1. beryllium (Be) in P63/mmc, no. 194, (0001)-plane biaxial strain: +1.6%, cell clamped out of plane: WC near-Fermi-level density of states (DOS, window half-width ≈ 0.2 eV) 0.064 states/eV per atom
2. tantalum arsenide (TaAs) in P63/mmc, no. 194: PW91 near-Fermi-level density of states (DOS, window half-width ≈ 0.2 eV) 0.314 states/eV per atom, mean carrier speed at the Fermi energy 3.474 10⁵ m/s
3. Nb3Mo3PtAl in Pmm2, -2.25% biaxial strain in the (100) plane, other dimensions held: PBEsol near-Fermi-level density of states (DOS, window half-width ≈ 0.2 eV) 1.062 states/eV per atom, elastic strain energy 30.73 meV per atom, average in-plane normal stress (+ tensile, − compressive) -13.85 GPa
4. Ir2MgGe in Fm-3m, no. 225: r2SCAN near-Fermi-level density of states (DOS, window half-width ≈ 0.2 eV) 0.342 states/eV per atom, mean carrier speed at the Fermi energy 3.183 10⁵ m/s
5. Ga2Tl2P2SbAs in Pmm2, no. 25: PBE+D3(BJ) near-Fermi-level density of states (DOS, window half-width ≈ 0.2 eV) 0.079 states/eV per atom
6. CdTi2 in I4/mmm, no. 139: TPSS near-Fermi-level density of states (DOS, window half-width ≈ 0.2 eV) 0.694 states/eV per atom, mean carrier speed at the Fermi energy 2.788 10⁵ m/s
7. VAlGe2 in R3m, no. 160, at a pressure of 5 GPa: LDA (remark: doubtful) near-Fermi-level density of states (DOS, window half-width ≈ 0.2 eV) 0.662 states/eV per atom
8. titanium aluminide (TiAl) in P-6m2, no. 187, at a pressure of 12 GPa: PBE near-Fermi-level density of states (DOS, window half-width ≈ 0.2 eV) 1.126 states/eV per atom, mean carrier speed at the Fermi energy 3.162 10⁵ m/s
9. W3TiCN3 in P3m1, no. 156: WC near-Fermi-level density of states (DOS, window half-width ≈ 0.2 eV) 0.441 states/eV per atom
10. potassium copper trichloride (KCuCl3) in Pm-3m, no. 221, with the lattice vectors of KCdCl3: optB88-vdW near-Fermi-level density of states (DOS, window half-width ≈ 0.2 eV) 0.533 states/eV per atom, max. atomic spin moment m_s 0.000 μB
11. PtTiSe4 in P2/m, no. 10: LDA (remark: doubtful) near-Fermi-level density of states (DOS, window half-width ≈ 0.2 eV) 0.297 states/eV per atom
12. Nb2TaC3 in Immm, no. 71, with the lattice vectors of TaNb2N3: PBE near-Fermi-level density of states (DOS, window half-width ≈ 0.2 eV) 0.322 states/eV per atom
13. Mo3LiSe6 in P-3m1, no. 164: vdW-DF-C09 near-Fermi-level density of states (DOS, window half-width ≈ 0.2 eV) 0.578 states/eV per atom
14. CuAl2 in C2/m, no. 12, -0.5% (001) biaxial strain: PBE near-Fermi-level density of states (DOS, window half-width ≈ 0.2 eV) 0.292 states/eV per atom
15. TiTe2, sheet, +3.6% biaxial strain in its plane: LDA near-Fermi-level density of states (DOS, window half-width ≈ 0.2 eV) 0.454 states/eV per atom, elastic strain energy 16.02 meV per atom, average in-plane stress (tensile positive) 2.018 N/m
16. Zr4Ge3Sn in P3m1, no. 156, (0001)-plane biaxial strain: +2.4%, cell clamped out of plane: PBE near-Fermi-level density of states (DOS, window half-width ≈ 0.2 eV) 0.666 states/eV per atom